Formula, Space group, System, Theory, Cell parameter a [Å], Lattice parameter c [Å], Average distance from the impurity site to the 6 nearest atoms [Å], Atomic volume change ΔΩ/Ω0 [%]
GeAs2Te4, "R-3m, No. 166", "Cl on the Ge site (Cl(Ge)), sublattice concentration 1/4", r2SCAN+rVV10, 4.124, 38.98, 3.061, -1.483